cyclopentadiene molecule adsorbed on the (0001) face of ruthenium by rev-vdW-DF2 -> shortest interfacial C–Ru bond, adsorbate C to surface Ru 2.18 Å, shortest interfacial H–Ru bond, adsorbate H to surface Ru 1.95 Å, maximum C–C bond distance in the adsorbate 1.52 Å, C–H bond length in the adsorbate 1.15 Å